Simulation summary

Task: estimate the r2SCAN+rVV10 shifted to the HSE06 gap result for Ag3Br2Cl4 [C2/m].
Answer: refractive index at long wavelengths 2.57, electronic permittivity 6.62, refractive index at 589 nm 1.92, birefringence at long wavelengths 1.080, birefringence at 589 nm 1.129 and onset of direct absorption at 1 per μm 1.43 eV

Q: What does r2SCAN+rVV10 shifted to the HSE06 gap give for BaCu2SnSeS3 [P1, #1]?
A: The refractive index at long wavelengths is 2.55, the electronic permittivity is 6.52, the refractive index at 589 nm is 2.95, the birefringence at long wavelengths is 0.365, the birefringence at 589 nm is 0.675 and the onset of direct absorption at 1 per μm is 2.02 eV.